PET-OMat-S (machine-learned potential) run on trigonal In2GaAs3 in P3m1, #156, lattice parameters set to In2GaP3 values finished: Voigt–Reuss–Hill shear modulus = 24.93 GPa, Young's modulus E in the Hill approximation = 68.29 GPa, c11 = 123.8 GPa, c12 = 69.80 GPa, c13 = 64.21 GPa, c33 = 140.8 GPa
GFN1-xTB (tight binding) run on rhombohedral Ga5AlP2As4 in R3, #146 finished: Voigt–Reuss–Hill shear modulus = 32.47 GPa, Young's modulus E in the Hill approximation = 82.30 GPa, c11 = 107.0 GPa, c12 = 40.52 GPa, c13 = 27.08 GPa, c33 = 127.5 GPa